DFT results

1. tetragonal Nb2Ge (I4/mcm), neutral nitrogen at an interstitial site, 24-atom supercell: r2SCAN+SOC density of states N(E) averaged over approximately EF ± 0.4 eV 0.604 states/eV per atom
2. monoclinic LiSr2Fe2N3 (C2/c): HSE06 hybrid DFT density of states N(E) averaged over approximately EF ± 0.4 eV 0.005 states/eV per atom, maximum site-projected spin moment 2.753 μB
3. Mg2Al3GaTe8 (C2): MACE-MPA-0+D3(BJ) (machine-learned potential) isotropic aggregate VS 1.861 km s⁻¹, ΘD (elastic) 195.2 K
4. monoclinic FeAsSe(010) (P2_1/c), thickness t = 11.6 Å: r2SCAN+rVV10 electron affinity χ 4.7 eV
5. monoclinic HfZrS2Te2 (Cm), two-dimensional structure, layer number N = 1: rVV10 heat of formation -1.1 eV per atom
6. cubic MgPdAuZn (F-43m): HSE06 hybrid DFT theoretical band-gap energy 0.0 eV
7. monoclinic Fr4Na3AgS4 (C2/m): TASK me* 0.41 m₀
8. tetragonal CoPtNi2 (I4/mmm), copper replacing cobalt, 1 in every 8 substituted: HSE06 hybrid DFT (remark: doubtful: the cell isn't fully relaxed) density of states N(E) averaged over approximately EF ± 0.4 eV 0.326 states/eV per atom, spin polarization near the Fermi level -43.16 %, total spin moment ms of the cell 33.44 μB, maximum site-projected spin moment 2.397 μB
9. In6GaTe4Se3 (Cm), Cl substituting for Se (site 3 of 3), 1 in 9: DFT-LDA density of states N(E) averaged over approximately EF ± 0.4 eV 0.431 states/eV per atom
10. cubic MgZrPtPd (F-43m), zinc replacing magnesium, 1 in every 8 substituted: PET-OMat-S (machine-learned potential) substitutional energy 0.4 eV
11. tetragonal Ir5Sn7 (I4mm), bismuth replacing tin (site 1 of 3), 1 in every 21 substituted: rev-vdW-DF2 (remark: doubtful: it includes the strain energy of another functional's geometry) substitutional energy 0.5 eV
12. trigonal Ir2Cu3Al3 (P3m1), neutral missing copper atom (next to 4 Al, 3 Cu and 4 Ir), 32-atom supercell, elemental reference states: vdW-DF2 (remark: doubtful: it includes the strain energy of another functional's geometry) formation energy E_f -0.7 eV
13. hexagonal Ti4InSnC2 (P-6m2): PET-MAD-S 1.6 (machine-learned potential) heat of formation -0.8 eV per atom
14. V2Ru, (0001) slab, film thickness ~13 Å, {111}-oriented with respect to the parent cubic axes, Nb in place of the outermost V: HISS vacuum work function 3.4 eV
15. monoclinic Co3Pt2Ni4 (C2/m): DFT (PBEsol) density of states N(E) averaged over approximately EF ± 0.2 eV 1.185 states/eV per atom, spin polarization near the Fermi level -70.41 %, G_VRH 109.1 GPa, polycrystalline Young's modulus (Hill) 284.6 GPa, maximum site-projected spin moment 1.783 μB, Poisson's ratio from the Hill-averaged bulk and shear moduli 0.304
16. trigonal CoNi(10-11) (P-3m1), thickness t = 6.2 Å: PET-OMat-S (machine-learned potential) E_surf 2.6 J m⁻²
17. tetragonal Fe7Ir (I4/mmm), neutral iron-on-iridium antisite defect, 32-atom supercell: MS-B86bl density of states N(E) averaged over approximately EF ± 0.4 eV 0.805 states/eV per atom, spin polarization near the Fermi level 21.45 %, total spin moment ms of the cell 72.02 μB, maximum site-projected spin moment 2.576 μB
18. Pd5Ag2Bi (C2/m), neutral Bi-on-Ag antisite, 32-atom cell: r2SCAN meta-GGA average outward displacement of the defect's nearest neighbors 0.033 Å, maximum host-atom displacement 0.108 Å
19. triclinic Pd5Au4Ag2(010) (P-1), thickness t = 4.8 Å: r2SCAN meta-GGA E_surf 1.4 J m⁻²
20. MnGe2 (I4/mcm), (101) surface, 13.2 Å film: r2SCAN meta-GGA E_surf 0.8 J m⁻²
21. Hf3PtSe8 (C2/m), neutral Hf vacancy (site 1 of 2), 36-atom cell: evGW@r2SCAN (remark: doubtful: the step to a band edge, which was taken from another method's bands, may not hold here) theoretical maximum gap around the Fermi energy 0.879 eV, theoretical energy gap between occupied and unoccupied states 0.879 eV
22. triclinic Ag3Zn4Al4 (P-1), neutral hydrogen at an interstitial site, 33-atom supercell: optB88-vdW density of states N(E) averaged over approximately EF ± 0.4 eV 0.290 states/eV per atom
23. tetragonal Sc5Au4In(101) (P4/mmm), thickness t = 9.9 Å: DFT (PBEsol) vacuum work function 3.8 eV
24. Ta4CN (C2/m), neutral Ta vacancy (next to 2 C and 1 N), 36-atom cell, from the pure elements: r2SCAN meta-GGA formation energy E_f 3.6 eV